DFT results

r2SCAN+rVV10 gives a wurtzite-phase Zn$_{0.67}$Mg$_{0.33}$O (0001) layer between two grounded C-terminated TaC (111) contacts (rock-salt TaC strained to fit a film 8 cation layers thick, ordered alloy with the less common cation in zigzag chains, sharp interfaces, single domain, polarized toward the interface in question) (remark: not checked against measurements) an areal density of contacts from the film's Zn to the electrode's Ta of 14.7 per nm², a shortest length of contacts from the film's Zn to the electrode's Ta of 3.49 Å, a mean length of contacts from the film's Zn to the electrode's Ta of 3.49 Å, an areal density of contacts from the film's Mg to the electrode's Ta of 11.0 per nm², a shortest length of contacts from the film's Mg to the electrode's Ta of 3.58 Å and a mean length of contacts from the film's Mg to the electrode's Ta of 3.60 Å.